Calculated properties

* BiCdSe$_2$Br in #62: r2SCAN+rVV10 ratio of bulk modulus to shear modulus 2.37, longitudinal wave velocity 3.07 km/s, transverse sound velocity 1.59 km/s, Debye velocity 1.78 km/s, Debye temperature 177 K, minimal lattice thermal conductivity (k$_{min}$) 0.39 W/(m·K)
* Cs$_2$P$_2$S$_6$ in #71: r2SCAN+rVV10 electron occupation of the 5p subshell per cesium atom 6.0, occupied Cs 5p band centre relative to the VBM -7.15 eV, electron occupation of the 3p subshell per phosphorus atom 2.8, electron occupation of the 3p subshell per sulfur atom 4.6, occupied S 3p band centre relative to the VBM -2.09 eV
* Mg4Pt5Sn6 in R3m: DFT-r2SCAN imaginary dielectric function ε$_2$ (interband only) at 0.5 eV 82, imaginary dielectric function ε$_2$ (interband only) at 0.75 eV 48, imaginary dielectric function ε$_2$ (interband only) at 1 eV 25, imaginary dielectric function ε$_2$ (interband only) at 1.25 eV 15, imaginary dielectric function ε$_2$ (interband only) at 1.5 eV 10, imaginary dielectric function ε$_2$ (interband only) at 2 eV 6.3
* NaBrF$_6$ in #148: r2SCAN + spin-orbit coupling spin splitting of the valence band 0.00 meV, valence-band spin-splitting constant 0.00 eV Å, conduction-band split-off energy 0.45 eV, spin splitting of the conduction band 0.00 meV, spin-splitting strength α in the conduction band 0.00 eV Å
* CrTiO$_4$(SO$_4$) in #1: DFT-r2SCAN elastic modulus c$_{44}$ 28.2 GPa, elastic modulus c$_{55}$ 26.5 GPa, elastic modulus c$_{66}$ 20.8 GPa, elastic modulus c$_{14}$ -6.9 GPa, elastic modulus c$_{15}$ 0.6 GPa, elastic modulus c$_{16}$ 1.7 GPa
* Sr$_6$PaO$_8$ in #225: DFT-r2SCAN formation enthalpy -3.14 eV/atom
* Ca3LuTi4O12 in Pm: r2SCAN+U formation enthalpy -3.48 eV/atom
* VMnB$_4$ in #191: DFT-r2SCAN volume per atom 7.8 A^3/atom
* BiCu$_2$InSe$_4$ in #121: r2SCAN+rVV10 volume per atom 25.8 A^3/atom
* La$_2$Au$_3$Ge in #69: DFT-r2SCAN bare plasma frequency ω$_{pl}$ 2.91 eV, Fermi-surface rms average of v$_F$ 3.71 ×10⁵ m/s, bulk resistivity × electron mean free path 25.5 ×10⁻¹⁶ Ω m², lowest Drude plasma frequency 2.49 eV, ω$_p$,max 3.14 eV, ρ$_{0λ}$ along the best axis 24.0 ×10⁻¹⁶ Ω m²
* La2HAsO in I-4m2: DFT-r2SCAN La–H nearest-neighbor distance 2.41 Å, La–O nearest-neighbor distance 2.41 Å, La–As nearest-neighbor distance 3.29 Å
* CaRuIrB2 in I-4m2: DFT-r2SCAN electronic density of states N(E$_F$) with SO coupling 0.30 per eV per atom, E$_{coh}$ with spin-orbit coupling 5.95 eV/atom
* MgZnIn$_{14}$ in #123: DFT-r2SCAN hyperbolic bandwidth 0.00 eV, average interband contribution to Im(ε) in the 800–2500 nm range 76
* Na$_2$TiV$_2$Se$_6$ in #2: DFT-HSE06 calculated bandgap energy 0.67 eV
* Y$_3$Sc$_5$S$_8$ in #166: DFT-r2SCAN volume per atom 19.0 A^3/atom
* Ba$_8$Rh$_2$Ag in #12: DFT-r2SCAN volume per atom 45.8 A^3/atom
* Cr2MoO8 in Cmm2: r2SCAN+U+rVV10 ratio of bulk modulus to shear modulus 2.01, longitudinal wave velocity 5.65 km/s, transverse sound velocity 3.09 km/s, Debye velocity 3.45 km/s, Debye temperature 436 K, minimal lattice thermal conductivity (k$_{min}$) 1.2 W/(m·K)
* SrNi2Cu3 in P6/mmm: DFT-r2SCAN wavelength at the reflectance minimum 560 nm, R$_{min}$ at the reflectivity dip 48 %
* Ca$_3$Au$_8$Al$_3$ in #12: DFT-r2SCAN average Bader volume of Ca 13.5 Å³, average Bader volume of Au 27.3 Å³, average Bader volume of Al 7.6 Å³
* As$_2$Se$_2$Cl in #2: r2SCAN+rVV10 energy separation between the two highest valence bands 0.24 eV
* SrMg$_4$AgZn$_2$ in #166: DFT-r2SCAN bulk resistivity times mean free path along the axis where the product is largest 27.1 ×10⁻¹⁶ Ω m²
* K$_2$ZnSe$_2$ in #72: r2SCAN+rVV10 CBM effective mass 0.26 m_0
* Mg$_3$Rh$_3$Ge in #166: DFT-r2SCAN K$_0$ 126 GPa
* MnRh12Pt3 in P4/mmm: DFT-r2SCAN magnetic moment on the manganese atom 3.68 μB